Calculated properties

Within RPBE, a regular indium–oxygen bond near the interface of Al2O3 on cation-terminated In0.5Ga0.5As(001) (0.5 Å into the amorphous Al2O3 from interface 1, the upper cation-terminated (001) face of In0.5Ga0.5As against Al2O3, total charge 0, reaction: among the atoms of In-O + HF, a step that breaks In-O and F-H and forms O-H) (remark: one path at one site in one model; not checked against measurements) is found to have an EIS relative to neutral site + HF(g) of 1.15 eV and an energy of the reaction-path end point relative to the neutral site and HF at infinite separation of 0.05 eV.

IrF6 adsorbed on Ir(211) precovered with 6.4 CH3 per nm² (1.09 nm² cell) was studied in RPBE//rev-vdW-DF2 (remark: the same calculation in rev-vdW-DF2 missed its lab check on clean surfaces), where its adsorption energy (negative values indicate binding) equals -0.65 eV.

Sc replacing Ti (Sc(Ti)) in anatase (TiO2) was studied in HSE (remark: this charge state isn't settled), where its distance between Sc and its nearest neighbor O in the +3 charge state equals 1.92 Å and its Sc off-site displacement, q = +3 equals 0.17 Å.

Al on Si's site next to F on O's site in HfSiO4 (I41/amd) (charge -1, spin 1/2, about Cs symmetry, nucleus: F with 1 Al at 1.74 Å and 2 Hf at 2.23 to 2.35 Å, part of the defect, 2.23 Å from the atom with the most spin) was studied in PBEsol on HSE06 geometries (remark: this charge is never the stable one), where its spin density integrated over the atom's Voronoi cell equals 0.031 electrons.

Within CCSD(T)//ωB97X-D3(BJ), the gas-phase dissociative electron attachment e⁻ + AlH2(NiPr2) → AlH(NiPr2) + H⁻ (remark: not checked against measurements) is found to have a thermochemical threshold at 0 K of 2.92 eV.

Within HISS, a Si vacancy near the interface of coherently strained Ge on Si(001) (d = 0.7 Å into Si from interface 1, site coordinated by 2 Ge and 2 Si atoms) (remark: one site in one model; a nearby site is lower; a lower state of another sort isn't counted; the same calculation in HSE06 missed its lab check) is found to have an Et − Ev (-1/-2), Ge of 0.36 eV.

Within HSE, the complex formed by Be replacing Si and a H interstitial (Be(Si)–H(i)) in 4H-SiC (4H polytype, charge 0, spin 1/2, on the quasi-cubic site of Si, about C1 symmetry, nucleus: Si with 4 C at 1.87 to 1.90 Å, 1.87 Å from the atom with the most spin) (remark: the isotropic part lacks core polarization) is found to have a ²⁹Si isotropic hf coupling (Axx + Ayy + Azz)/3 of 18.4 MHz and an A_dip(²⁹Si) (A∥ = A_iso + 2A_dip) of -1.23 MHz.

Within rev-vdW-DF2, a bilayer of MoSiGeN4 (N-Si-N-Mo-N-Ge-N from the bottom) on WSi2N4 in AbBcBbA CaAbAaC stacking (sites lettered from the bottom, anions in capitals, strained to a common lattice) (remark: not checked against measurements) is found to have a VBM relative to the vacuum level above of -5.975 eV and an EC − E_vac,top of -4.521 eV.

self-trapped holes (a peroxide at charge +2) in amorphous In-Ga-Zn oxide (In:Ga:Zn = 4:1:1) (on atoms within a few Å of an O site at the top of the valence band, originally bonded to Ga at 1.83 Å, Zn at 1.94 Å, Zn at 2.10 Å, In at 2.17 Å) was studied in r²SCAN (remark: a learned potential made the glass; not checked against measurements, and a related check on crystals missed; a single hole may be bound too weakly; one site in one model; the holes would rather be in the valence band), where its effective correlation energy U_eff equals -0.33 eV.

Within rev-vdW-DF2, an adlayer of acac on Al-terminated NiAl(100) (1.0 nm² cell, acac: acetylacetonate) (remark: not checked against measurements) is found to have a mean formation energy per adsorbate at 1.0 per nm², referenced to CH4(g), H2O(g) and H2(g) of 1.75 eV, a mean formation energy per adsorbate at 2.0 per nm², referenced to CH4(g), H2O(g) and H2(g) of 1.83 eV, a mean formation energy per adsorbate at 3.0 per nm², referenced to CH4(g), H2O(g) and H2(g) of 2.01 eV and a mean formation energy per adsorbate at 4.0 per nm², referenced to CH4(g), H2O(g) and H2(g) of 2.81 eV.

An N atom (bonded to 5 Ti at 1.96 to 2.11 Å; 2.2 Å from the defect's centre; 1.1 Å into the electrode from the electrode's outer plane that the polarization points towards) at a Ti vacancy (2.3 Å into the electrode from the electrode's outer plane that the polarization points towards) in a stack of orthorhombic Hf0.5Zr0.5O2 capacitor with TiN(111) electrodes and an excess of 5.6 oxygen atoms per nm² was studied in PBEsol ΔSCF on r2SCAN geometries (remark: atoms' shifts narrowly missed their lab check; one small model of the interface; the oxide has a head-to-head domain wall), where its change in the same atom's N 1s binding energy on introducing the defect equals -0.61 eV, its initial-state N 1s binding energy shift relative to the same atom in the defect-free structure equals -0.56 eV and its final-state (screening) contribution to the N 1s binding energy shift relative to the same atom in the defect-free structure equals -0.05 eV.

Within r2SCAN on r2SCAN+rVV10 geometries, a Si atom (in H2ISi; bonded to 2 H and I, and to N of the surface) of reacted SiH2I2 (split into H2ISi (on N and Si) and I (on Si)) on bare β-Si3N4 (0001) surface (adsorption density 0.67 nm⁻²) (remark: the surface is metastable, as it has a lower form; other products may be lower) is found to have a ground-state QTAIM charge of Si of 2.61 e, a Bader charge of Si with the core hole (hole charge included) of 1.75 e and an increase in the adsorbate's Bader electron population with the core hole (an overestimate of the charge transfer) of 0.43.

a Ge vacancy near the interface of pseudomorphic Si on Si0.75Ge0.25(001) (2.1-Å depth into Si0.75Ge0.25 relative to interface 1, bonded to 4 Si atoms) was studied in r²SCAN (remark: one site in one model; shallow levels aren't counted; a nearby site is lower; a lower state of another sort isn't counted), where its thermodynamically stable charge state for EF at the Si0.75Ge0.25 valence band maximum equals 0.00 e and its lowest-energy charge state with the Fermi level at the Si0.75Ge0.25 CBM equals -2 e.

Within harmonic transition-state theory on RPBE//rev-vdW-DF2, the reaction MoCp(CO)2(NO)* → MoCp(CO)(NO)* + CO* on Mo(110) precovered with 6.8 O per nm² (1.75 nm² surface supercell) (remark: an adsorbed state may be short-lived; the barrier may be too high, as the path starts above the reactants' lowest state; may be too fast, as any rise to the separated fragments isn't counted) is found to have a log10 of the forward rate constant in s⁻¹ at 200 °C of 2.4, a log10 of the forward rate constant in s⁻¹ at 300 °C of 4.3 and a log10 of the forward rate constant in s⁻¹ at 400 °C of 5.7.

The ligand transfer F* + Sn(acac)2 → acac* + SnF(acac), which hands acac to a top Hf atom (originally bonded to 5 F and 1 O) on a-HfO2 surface, F surface density 6.7 nm⁻² (surface unit cell of 1.19 nm²) was studied in r2SCAN+rVV10 (remark: one patch of a glass that a learned potential made; the surface is metastable, as it has a lower form), where its ZPE correction to the adsorption energy before reaction equals 0 eV and its difference in zero-point vibrational energy between the separated products and the separated reactants equals 0.00 eV.

Mn replacing Zn (Mn(Zn)) in ZnInGaO4 (R3m) (orientationally averaged, ordered configuration, 1×10²⁰ cm⁻³ defects in the +1 charge state with 4 unpaired electrons each, without scattering by free carriers) was studied in PBEsol (partly with r2SCAN force constants) + T-matrix and Boltzmann transport (remark: the same calculation in r2SCAN missed its lab check on dopants that give free carriers; the defect's scattering is probably a little low; leaves out scattering by the defect's spin or reorientation; the real, disordered material conducts heat much less well), where its lattice thermal conductivity at room temperature with a boundary scattering length of 20 nm equals 4.96 W m⁻¹ K⁻¹, its lattice thermal conductivity at room temperature with a boundary scattering length of 100 nm equals 8.56 W m⁻¹ K⁻¹ and its lattice thermal conductivity at room temperature with a boundary scattering length of 1000 nm equals 14.4 W m⁻¹ K⁻¹.